Computed values

ZrZn2Sb (I-4m2); DFT (PBEsol); lowest Γ-point phonon frequency excluding acoustic modes (imaginary reported as negative): 81.06 1/cm